Within r²SCAN, CuLaO<sub>8</sub>W<sub>2</sub> in P-1, triclinic is found to have a formation energy of -2.47 eV per atom.

Within r²SCAN, MnO<sub>40</sub>Sn<sub>3</sub>Ti<sub>16</sub> in P1, triclinic is found to have a formation energy of -3.01 eV per atom.

Within r²SCAN, NbNi<sub>2</sub>ScSn<sub>2</sub> in R3m, rhombohedral is found to have a formation energy of -0.58 eV per atom.

Within r²SCAN, Ho<sub>5</sub>S<sub>4</sub>Te in R-3m, rhombohedral is found to have a formation energy of -2.09 eV per atom.

Br<sub>6</sub>Pb<sub>4</sub>Te in Cm, monoclinic was studied in r2SCAN+rVV10, where its formation energy equals -0.93 eV per atom.

Within r2SCAN+rVV10, Cl<sub>8</sub>Mg<sub>3</sub>Tl<sub>2</sub> in R-3m, rhombohedral is found to have a formation energy of -1.90 eV per atom.

Within optB86b-vdW, AsBiSe<sub>2</sub>Te in R3m, rhombohedral is found to have a formation energy of -0.22 eV per atom.

Within HSE06, Ca<sub>7</sub>O<sub>24</sub>SnTi<sub>8</sub> in Cm, monoclinic (spin polarization neglected) is found to have a formation energy of -3.13 eV per atom.

NbS<sub>8</sub>TaW<sub>2</sub> in Pmm2, orthorhombic was studied in r2SCAN+D4, where its formation energy equals -1.06 eV per atom.

Within r²SCAN, CuGa<sub>15</sub>O<sub>48</sub>Si<sub>16</sub> in P31m, trigonal is found to have a formation energy of -2.41 eV per atom.

CoInZr in P-62m, hexagonal was studied in r2SCAN+rVV10, where its formation energy equals -0.32 eV per atom.

Cl<sub>4</sub>MgRb<sub>2</sub> in I4/mmm, tetragonal was studied in r2SCAN+rVV10, where its formation energy equals -2.31 eV per atom.